At the DD-PBE0 on HSE06 geometries level, an Ir(Al) center in corundum (Al2O3) (charge -2, spin 1, about C3 symmetry, nucleus: Al with 6 O at 1.81 to 2.08 Å, 2.76 Å from the atom with the most spin, mean of 3 alike) (remark: this charge is never the stable one) shows a ²⁷Al CQ of -3.10 MHz and a site spin magnetisation (Voronoi-cell integration) of 0.000 electrons.
At the DD-PBE0 on HSE06 geometries level, an Ag(Sn) center in tetragonal rutile SnO2 (charge -1, spin 1, about D2h symmetry, nucleus: Sn with 6 O at 2.02 to 2.08 Å, 3.19 Å from the atom with the most spin, mean of 2 alike) (remark: the isotropic part lacks core polarization) shows an isotropic component of the tin-119 hyperfine tensor of 103 MHz and a ¹¹⁹Sn dipolar hyperfine coupling T (A∥ = a_iso + 2T) of -2.08 MHz.
At the PBEsol level, the band of the Si-Cl stretch of Cl bonded to Si (one mode per cell) at the reacting site before the step Cl* + H* → HCl(g) (at neighbouring atoms of two dimers in one row (Si-Cl and Si-H)) on otherwise clean Si0.25Ge0.75(001)-2×1 (2.5 nm² cell) shows a harmonic vibrational frequency of 490 cm^-1.
According to PBEsol on rescaled r²SCAN geometries, an isolated 0.63 nm thick (10-11) slab of Re in P63/mmc, #194 (6 atomic layers, both faces Re-terminated and cut 0.35 Å above the next layer) has a DOS at EF of 1.10 states/(eV atom).
At the PBEsol level, the band of the Si-H stretch of SiH2 bonded to N and O (the higher in wavenumber of 2 such; one mode per cell) at the reacting site before the step O-H* + O-SiH2(NEt2)* → (O)2SiH2* + HNEt2 (earlier: SiH2(NEt2)2 binds at O-H and loses NEt2 as HNEt2) on amorphous InGaZnO4 with 6.9 OH per nm² (1.2 nm² cell) (remark: one small patch, and a learned potential made the glass) shows a mean internuclear distance r of the bonds taking part in the stretch of 1.499 Å.
At the HSE06 ΔSCF on r²SCAN+rVV10 geometries level, a surface Hf atom (bonded to 6 O; 2.3 Å below the adsorbate-free surface's top heavy atom) beside intact adsorbed Hf(NEtMe)4 on hydroxylated m-HfO2(-111) surface with terminal OH, bridging OH and H2O coverages of 2.3, 2.3 and 2.3 nm⁻² (coverage 0.76 per nm²) (remark: its lab check passed, but had no case like this; its calibration, in a metal, may not carry over; at best metastable, as a reacted form is lower; a bond of the surface opens; less sure for a transition metal in a compound) shows a Hf 4f7/2 core-level binding energy (CLBE, from the surface's pre-adsorption vacuum level, aligned to one measured peak) of 20.89 eV.
At the r2SCAN level, the S(Si)–V(Si) pair in Si (in its lowest form at each charge) shows an algebraically smallest eigenvalue of Pij, the elastic dipole tensor, in the +1 charge state with EF at the valence-band edge (positive if the crystal expands) of -21.9 eV, an intermediate principal value of the force dipole tensor (elastic dipole, positive for dilation of the crystal) in the +1 charge state, EF at the valence band top of -6.5 eV and a highest elastic dipole principal value for the defect with charge +1, Fermi level at the top of the valence band (expansion positive) of 2.6 eV.
According to r²SCAN-D4/SMD//B3LYP-D4, the aqueous cleavage of the Si-O bond of Si(OSi(OH)3)F2-OSi(OH)3 (a cluster model of SiO2) by HF2⁻ (3 further explicit waters, etchant at 1 mol/L, associative path) (remark: this method missed its lab check; in ωB97M-V/SMD it lies below a neighboring minimum, so is no barrier from that side) has a free energy of the H-transfer transition state TS3 relative to the isolated reactants at 25 °C of -20.1 kJ mol⁻¹.
According to HSE06-D3//r²SCAN+rVV10, EtOH adsorbed on bare anatase TiO2(001) (coverage 0.78 per nm², intact) (remark: the real surface's reconstruction is left out; the surface is metastable, as it has a lower form; at best metastable, as a reacted form is lower in r2SCAN+rVV10; a bond of the surface opens) has an adsorption energy (negative if bound) of -1.29 eV.
According to rev-vdW-DF2, dissociation of adsorbed Al(CH3)2BrCl into Al(CH3)2Cl* and Br* on Al-terminated ZrAl3(110) (D0₂₃ structure) (remark: this method puts whole depositions too far uphill) has a ΔE_rxn (species adsorbed separately) of -0.49 eV.
According to HSE06, a Si dangling bond (backed by two Si and one Ge, a centre of the Pb family) with added S near the interface of SiO2 on Si0.75Ge0.25(001) strained to the silicon lattice (0.9 Å into the Si0.75Ge0.25 from interface 1) (remark: one site in one model) has a net magnetic moment (spin only) in charge state 0 of 1 Bohr magnetons, a nearest-neighbor distance of the S atom, to Si, charge state 0 of 2.033 Å, an IAO-based partial atomic charge on S at total charge 0 of -0.36 e and a maximum Hirshfeld spin moment on a single atom (S), charge state 0 of 0.46 Bohr magnetons.
According to HSE06, a Pt(Ga) center in GaAs (gallium arsenide) (charge +1, spin 1, about Cs symmetry, nucleus: Pt with 4 As at 2.42 to 2.44 Å, part of the defect and with the most spin) (remark: the ground state is unsure; sensitive to the k-mesh) has a site spin magnetisation (Voronoi-cell integration) of 0.606 electrons, an atomic s spin population ρs (PAW sphere) of -0.002 electrons, an integrated p spin density inside the atomic PAW sphere of 0.033 electrons and an atomic d spin population ρd (PAW sphere) of 0.391 electrons.
At the transition-state theory with Eckart tunneling on PW6B95-D3(BJ)//ωB97X-D3(BJ) level, the vapor-phase conversion of WBr5 and SiCl4 into WBr4Cl and SiBrCl3 by exchange of ligands (remark: not checked against measurements; strong spin-orbit coupling is left out) shows a log10 k at 100 °C (high-pressure limit, k in cm³ molecule⁻¹ s⁻¹) of -26.9, a log10 k at 200 °C (high-pressure limit, k in cm³ molecule⁻¹ s⁻¹) of -24.5, a log10 k at 300 °C (high-pressure limit, k in cm³ molecule⁻¹ s⁻¹) of -23.0 and a log10 k at 400 °C (high-pressure limit, k in cm³ molecule⁻¹ s⁻¹) of -21.9.
According to LAK on r²SCAN geometries, an O atom (bonded to 4 In; 3.29 Å from the defect) at an O vacancy (charge +2; the missing O was bonded to 3 In and 1 Zn; nearest metals Zn at 1.3 Å, In at 2.3 Å, In at 2.4 Å, In at 2.9 Å and Zn at 3.2 Å) in amorphous indium zinc oxide with an atomic In:Zn ratio of 5:1 (remark: such values missed their lab check; a learned potential made the glass; includes a lasting rearrangement of the glass) has an oxygen-17 quadrupolar coupling C_Q of -1.69 MHz.
At the HSE06 ΔSCF level, a Zr atom (bonded to 7 O at 1.99 to 2.70 Å; 6.2 Å from the defect's centre; 1.3 Å into the orthorhombic Hf0.5Zr0.5O2 from the interface) at interstitial H (charge +1; 2.1 Å into the amorphous SiO2 from the interface) in a stack of (100)-oriented orthorhombic Hf0.5Zr0.5O2 on amorphous SiO2 (remark: atoms' shifts narrowly missed their lab check; one small model of the interface; the alloy is an ordered stand-in) shows a Zr 3d binding-energy shift relative to the defect-free orthorhombic Hf0.5Zr0.5O2 mean line of 0.45 eV.
At the transition-state theory on r²SCAN+rVV10 level, one H2O molecule in vitreous GeO2 (at one cell's bottleneck, in a ring of 11 Ge and 11 O atoms, centred 2.18 Å from the nearest atom of the undisturbed glass, closest contact H to O 1.89 Å) (remark: not checked against measurements; a learned potential made the glass; uncertain by an order of magnitude or more; a real film may be far more permeable) shows a log₁₀ gas permeability in mol·m/(m²·s·Pa), that cell, dilute limit, 200 °C of -13.9 and a log₁₀ gas permeability in mol·m/(m²·s·Pa), that cell, dilute limit, 400 °C of -14.3.
According to PBEsol on HSE06 geometries, the Mn(Ga)–V(N) pair in GaN (gallium nitride) (charge 0, spin 5/2, about Cs symmetry, nucleus: Mn with 3 N at 2.06 Å, part of the defect and with the most spin) (remark: transition-metal guests' couplings missed their lab check; the orbital term is left out, and may be large) has a ⁵⁵Mn isotropic hyperfine coupling constant of -61.2 MHz and a ⁵⁵Mn anisotropic hyperfine coupling b (A∥ = a + 2b) of -4.79 MHz.
At the PBEsol level, the band of the bend of OH bonded to Hf and Si (one mode per cell) at the reacting site before the step O-HfCl3* + iPrOH → O-HfCl2(OiPr)* + HCl (earlier: HfCl4 binds at O-H and loses Cl as HCl) on (101)-oriented alpha-cristobalite SiO2 with 4.9 Q3 Si-OH surface sites per nm² (1.6 nm² cell) (remark: not checked against measurements; rough, from few k-points) shows an infrared band strength per cell, summed over the two in-plane axes of 89 km/mol.
At the LDA level, Er-doped polar orthorhombic HfO2 (Pca2₁) with Er on 6.25% of cation sites and charge-compensating vacancies on 1.56% of O sites ((111) film at +2% biaxial strain, one quasi-random Hf30Er2O63 cell, uniform polarization reversal with the polar and spacer layers swapping roles) (remark: not checked against measurements) shows an energy difference between the reversed and initial states at fixed dopant positions of 10.9 meV per formula unit and a Ps along c (ΔP/2) of 46.2 μC/cm².
At the r²SCAN+rVV10//rev-vdW-DF2 level, SiH3 adsorbed on Si-terminated IrSi(011) (axes b < a < c) carrying 7.6 preadsorbed Si per nm² (1.57 nm² cell) (remark: the same calculation in rev-vdW-DF2 missed its lab check on clean surfaces; an adsorbed state may be short-lived) shows an adsorption energy penalty vs. the clean surface (positive = weaker binding) of 0.85 eV.
At the r²SCAN on HSE06 geometries level, the Be(Ga)–Be(Ga) pair in monoclinic Ga2O3 (charge -1, spin 1/2, on the Ga site with 4 O at a mean 1.84 Å and the Ga site with 4 O at a mean 1.84 Å, about Cs symmetry, nucleus: Ga with 6 O at 1.94 to 2.06 Å, 3.22 Å from the atom with the most spin) shows a CQ(⁶⁹Ga) of 7.31 MHz and a site spin magnetisation (Voronoi-cell integration) of -0.001 electrons.
At the RPBE level, Cl diffusion along the Σ7 (111) twist grain boundary in fcc Cu (remark: the same calculation in r2SCAN missed its lab check) shows a migration energy of the Cl–vacancy pair on Cu sites along [3-2-1] of 1.12 eV, a migration energy of the Cl–vacancy pair on Cu sites along [14-5] of 1.12 eV, a migration energy of the Cl interstitial or interstitialcy along [3-2-1] of 0.49 eV and a migration energy of the Cl interstitial or interstitialcy along [14-5] of 0.49 eV.
According to rev-vdW-DF2, COOH(ads) on Rh(111) (1.9 CH3C5H4/nm² preadsorbed) (1.57 nm² cell) has a q_Bader(ads) of -0.35 e, a ΔΦ_ads of 0.20 eV and a top harmonic vibrational frequency of the adsorbed species of 3497 cm^-1.
According to PBEsol ΔSCF on HSE06 geometries, a Hf atom (bonded to 5 O at 1.98 to 2.05 Å; 2.9 Å from the defect's centre; 1.2 Å into the amorphous HfO2 from the interface) at an O vacancy with added 2 H (charge +4; 1.0 Å into the amorphous InGaZn4O7 from the interface) in a stack of HfO2 on InGaZn4O7 (both amorphous) (remark: atoms' shifts narrowly missed their lab check; one small model of the interface; includes a wider rearrangement of the stack; the passivant doesn't stay bonded at the defect; the frozen core made Hf's shifts 21% too large in test molecules) has a Hf 4f chemical shift relative to the same atom in the absence of the defect of 0.12 eV, a contribution of initial-state effects to the hafnium 4f XPS shift compared with the same atom without the defect of 0.05 eV and a final-state contribution to the Hf 4f core-level shift relative to the same atom without the defect of 0.07 eV.
At the r²SCAN+rVV10 level, the band of the Si-Si stretch of SiH3 bonded to Si (mixed with the motion of the slab's own bonds; one mode per cell) at the reacting site after the step SiH4(g) → SiH3* + H* (at the two atoms of one dimer (bare Si and bare Si)) on bare Si0.75Ge0.25(001)-2×1 (2.4 nm² cell) (remark: not checked against measurements; the product may have lower forms) shows an IIR per cell (E ⊥ surface) of 0.2 km/mol.
According to ωB97M-V//ωB97X-D3(BJ), the gas-phase dissociation MnCp(C2Me2)(CO) → MnCp(CO) + MeC≡CMe (C2Me2: 2-butyne) (remark: not checked against measurements; a ground state's spin is unsure) has a bond strength (BDE, 0 K) of 0.95 eV.
According to r²SCAN+rVV10, hydroxylated MgO(111), with 13.1 bridging OH per nm², after adsorbing 4.4 HCl per nm² (0.92 nm² cell) (remark: a rebuilt layer, which a real surface needn't reach; from a provisional projection) has a mean ICOHP of the intact Mg–O back bonds before modification, for surface Mg bonded to 1 Cl of the added atoms of -1.42 eV and a final-state average ICOHP of the unbroken back bonds to O of surface Mg atoms having 1 added Cl neighbors of -1.43 eV.
At the rev-vdW-DF2 level, the reaction AlH(CH3)2* → Al(CH3)2* + H* on Al/Ir-terminated IrAl(110) precovered with 3.9 Al per nm² (1.02 nm² cell) (remark: this method missed its lab check on clean surfaces' barriers; the clean surface was searched harder than the layer; no saddle was found on the path; the clean surface's value is doubtful) shows an E_max(covered) − E_max(clean) along the proposed path, each referenced to the gas of 1.08 eV.
At the PBEsol level, the (111) crystal face, with Ti as the outermost atomic layer, of TiN (titanium nitride) in Fm-3m, #225 (unreconstructed) (remark: not checked against measurements) shows a work function φ of 4.70 eV.
According to PBEsol on HSE06 geometries, O on C's site next to a vacancy of C in C in Fd-3m (charge +1, spin 1/2, about Cs symmetry, nucleus: C with 4 C at 1.53 to 1.55 Å, 2.42 Å from the atom with the most spin, mean of 2 alike, the lower in isotropic coupling's size of 2 such) (remark: may be spin-contaminated) has an isotropic ¹³C hyperfine coupling constant of 22.5 MHz, an axial component b of the carbon-13 hyperfine tensor (A∥ = a + 2b) of 3.63 MHz and a site spin magnetisation (Voronoi-cell integration) of 0.028 electrons.
According to optB88-vdW//rev-vdW-DF2, the reaction CH3NCH2* → CH3NCH* + H* on Co/Si-terminated CoSi2(110) (remark: not checked against measurements) has a ΔE_rxn (species adsorbed separately) of 0.20 eV.
According to r2SCAN, the P(Si)–Ti(Si) pair in 4H-SiC (in its lowest form at each charge) (remark: not checked against measurements) has an algebraically smallest eigenvalue of Pij, the elastic dipole tensor, in the +1 charge state with EF at the valence-band edge (positive if the crystal expands) of -2.8 eV, an intermediate principal value of the force dipole tensor (elastic dipole, positive for dilation of the crystal) in the +1 charge state, EF at the valence band top of 5.7 eV and a highest elastic dipole principal value for the defect with charge +1, Fermi level at the top of the valence band (expansion positive) of 8.9 eV.